DFT results

* Na2Ge2O5 (sodium digermanate) [C2/m, monoclinic]: PBEsol E_form -1.66 eV atom⁻¹